When triclinic C₁₄H₁₅N₃ (P-1, no. 2) is calculated with r2SCAN+rVV10, the mean Bader charge (C) is 0.23 e, the mean Bader charge (H) is 0.04 e and the mean Bader charge (N) is -1.26 e. When orthorhombic CePtSn (Pnma, no. 62) is calculated with r2SCAN meta-GGA, the mean Bader charge (Ce) is 1.53 e, the mean Bader charge (Pt) is -1.56 e and the mean Bader charge (Sn) is 0.03 e. We ran r2SCAN+rVV10 on TlCrP2Se7 (C2) and found that its mean Bader charge (Tl) is 0.67 e, its mean Bader charge (Cr) is 1.26 e, its mean Bader charge (P) is 0.52 e and its mean Bader charge (Se) is -0.42 e. When tetragonal Ta₄ZnSi (P4/mcc, no. 124) is calculated with r2SCAN meta-GGA, the mean Bader charge (Ta) is 0.62 e, the mean Bader charge (Zn) is -1.08 e and the mean Bader charge (Si) is -1.39 e. When trigonal Ra₃MgTa₂O₉ (P-3m1, no. 164) is calculated with r2SCAN meta-GGA, the mean Bader charge (Ra) is 1.62 e, the mean Bader charge (Mg) is 1.77 e, the mean Bader charge (Ta) is 2.94 e and the mean Bader charge (O) is -1.39 e. When tetragonal TaCu₅Au₄ (P4/mmm, no. 123) is calculated with r2SCAN meta-GGA, the mean Bader charge (Ta) is 1.07 e, the mean Bader charge (Cu) is 0.14 e and the mean Bader charge (Au) is -0.45 e. We ran r2SCAN meta-GGA on Sr2PdCuGa4 (Amm2) and found that its mean Bader charge (Sr) is 1.35 e, its mean Bader charge (Pd) is -1.05 e, its mean Bader charge (Cu) is -0.60 e and its mean Bader charge (Ga) is -0.26 e. We ran r2SCAN meta-GGA on Y7Ga3N2 (Cmmm) and found that its mean Bader charge (Y) is 1.49 e, its mean Bader charge (Ga) is -2.11 e and its mean Bader charge (N) is -2.06 e. When triclinic Li₅Mn₃O₈ (P1, no. 1) is calculated with r2SCAN+U, the mean Bader charge (Li) is 0.90 e, the mean Bader charge (Mn) is 1.91 e and the mean Bader charge (O) is -1.28 e. We ran r2SCAN+rVV10 on Ag6ReBr12 (R-3) and found that its mean Bader charge (Ag) is 0.58 e, its mean Bader charge (Re) is 1.49 e and its mean Bader charge (Br) is -0.41 e. When cubic Hg₃(PO₄)Cl (P2₁3, no. 198) is calculated with r2SCAN meta-GGA, the mean Bader charge (Hg) is 0.83 e, the mean Bader charge (P) is 3.84 e, the mean Bader charge (O) is -1.44 e and the mean Bader charge (Cl) is -0.57 e. We ran r2SCAN meta-GGA on olivine Fe₂SiS₄ and found that its mean Bader charge (Fe) is 1.15 e, its mean Bader charge (Si) is 2.66 e and its mean Bader charge (S) is -1.24 e. When orthorhombic HfGaGe (Cmcm, no. 63) is calculated with r2SCAN meta-GGA, the mean Bader charge (Hf) is 1.40 e, the mean Bader charge (Ga) is -0.39 e and the mean Bader charge (Ge) is -1.02 e. We ran r2SCAN meta-GGA on trigonal CaPtF₆ (P-31c, no. 163) and found that its mean Bader charge (Ca) is 1.72 e, its mean Bader charge (Pt) is 2.07 e and its mean Bader charge (F) is -0.63 e. When triclinic C₁₈H₃₀CdN₄O₆S₂ (P-1, no. 2) is calculated with r2SCAN+rVV10, the mean Bader charge (N) is -1.11 e, the mean Bader charge (H) is 0.10 e, the mean Bader charge (Cd) is 1.29 e, the mean Bader charge (C) is 0.11 e, the mean Bader charge (O) is -1.41 e and the mean Bader charge (S) is 3.41 e. When hexagonal HfNbCAs (P-6m2, no. 187) is calculated with r2SCAN meta-GGA, the mean Bader charge (Hf) is 1.83 e, the mean Bader charge (Nb) is 1.49 e, the mean Bader charge (C) is -2.03 e and the mean Bader charge (As) is -1.29 e. We ran r2SCAN+rVV10 on orthorhombic Cs₂KNaTe₂ (Ibam, no. 72) and found that its mean Bader charge (Cs) is 0.74 e, its mean Bader charge (K) is 0.74 e, its mean Bader charge (Na) is 0.82 e and its mean Bader charge (Te) is -1.52 e. We ran r2SCAN+rVV10 on monoclinic La₆PtAs₂S₃ (C2/m, no. 12) and found that its mean Bader charge (La) is 1.62 e, its mean Bader charge (Pt) is -1.78 e, its mean Bader charge (As) is -1.75 e and its mean Bader charge (S) is -1.49 e. We ran r2SCAN meta-GGA on monoclinic BaPdF₅ (C2/c, no. 15) and found that its mean Bader charge (Ba) is 1.77 e, its mean Bader charge (Pd) is 1.55 e and its mean Bader charge (F) is -0.66 e. We ran r2SCAN+rVV10 on orthorhombic Cs₂NiAs₂ (Cmcm, no. 63) and found that its mean Bader charge (Cs) is 0.71 e, its mean Bader charge (Ni) is 0.01 e and its mean Bader charge (As) is -0.71 e. When orthorhombic CaBeZr₂N₄ (Cmcm, no. 63) is calculated with r2SCAN meta-GGA, the mean Bader charge (Ca) is 1.52 e, the mean Bader charge (Be) is 1.70 e, the mean Bader charge (Zr) is 2.34 e and the mean Bader charge (N) is -1.97 e. When triclinic AgB₂S₄O₁₆ (P-1, no. 2) is calculated with r2SCAN meta-GGA, the mean Bader charge (Ag) is 1.25 e, the mean Bader charge (B) is 2.46 e, the mean Bader charge (S) is 4.07 e and the mean Bader charge (O) is -1.40 e. When orthorhombic Ca₂MnPt₂ (Immm, no. 71) is calculated with r2SCAN meta-GGA, the mean Bader charge (Ca) is 1.37 e, the mean Bader charge (Mn) is 0.45 e and the mean Bader charge (Pt) is -1.59 e. We ran r2SCAN meta-GGA on orthorhombic Sm₃NiSi₂ (Pnma, no. 62) and found that its mean Bader charge (Sm) is 1.37 e, its mean Bader charge (Ni) is -0.92 e and its mean Bader charge (Si) is -1.60 e. We ran r2SCAN meta-GGA on tetragonal Ca₂YAg₂ (P4/mbm, no. 127) and found that its mean Bader charge (Ca) is 1.32 e, its mean Bader charge (Y) is 0.73 e and its mean Bader charge (Ag) is -1.68 e. When orthorhombic Sr₂Pd₃Au₄ (Fmmm, no. 69) is calculated with r2SCAN meta-GGA, the mean Bader charge (Sr) is 1.42 e, the mean Bader charge (Pd) is -0.30 e and the mean Bader charge (Au) is -0.49 e. We ran r2SCAN meta-GGA on hexagonal Sr₂Mg₁₂Pt₇ (P-6, no. 174) and found that its mean Bader charge (Sr) is 1.39 e, its mean Bader charge (Mg) is 1.52 e and its mean Bader charge (Pt) is -3.01 e. We ran r2SCAN meta-GGA on monoclinic SrBe₂(PO₄)₂ (P2₁/c, no. 14) and found that its mean Bader charge (Sr) is 1.71 e, its mean Bader charge (Be) is 1.77 e, its mean Bader charge (P) is 3.90 e and its mean Bader charge (O) is -1.63 e. We ran r2SCAN+U on trigonal Cu₂FeIrO₄ (P-3m1, no. 164) and found that its mean Bader charge (Cu) is 0.60 e, its mean Bader charge (Fe) is 1.91 e, its mean Bader charge (Ir) is 1.43 e and its mean Bader charge (O) is -1.14 e. When orthorhombic InGa₄Te₇ (Pmn2₁, no. 31) is calculated with r2SCAN+rVV10, the mean Bader charge (In) is 0.64 e, the mean Bader charge (Ga) is 0.67 e and the mean Bader charge (Te) is -0.48 e. When CaFe2Cl6 (C2/m) is calculated with r2SCAN+U+rVV10, the mean Bader charge (Ca) is 1.58 e, the mean Bader charge (Fe) is 1.36 e and the mean Bader charge (Cl) is -0.72 e. When monoclinic Sc₆AuAs₂Se₃ (C2/m, no. 12) is calculated with r2SCAN meta-GGA, the mean Bader charge (Sc) is 1.64 e, the mean Bader charge (Au) is -1.88 e, the mean Bader charge (As) is -1.81 e and the mean Bader charge (Se) is -1.46 e.